{"formula": "RbH2SeI", "sg": "Pmma", "xc": "DFT (r2SCAN)", "hole effective mass (harmonic mean over directions) [m₀]": 1.142}
{"formula": "Zr3GeO8", "sg": "Pmmm", "xc": "DFT-PBEsol", "hole effective mass (harmonic mean over directions) [m₀]": 2.071, "arithmetic mean of the Voigt and Reuss shear moduli [GPa]": 94.81, "Young's modulus (Voigt–Reuss–Hill average) [GPa]": 247.1, "isotropic Poisson ratio (VRH)": 0.303, "polycrystalline P-wave velocity [km/s]": 7.828}
{"formula": "Sr2BiCl", "sg": "R-3m", "xc": "DFT (r2SCAN)", "average volume per atom [Å^3/atom]": 36}
{"formula": "Y3Zn", "sg": "P4/mmm", "xc": "hybrid DFT (HSE06)", "remark": "doubtful: it includes the strain energy of another functional's geometry", "E_form [eV/atom]": -0.2}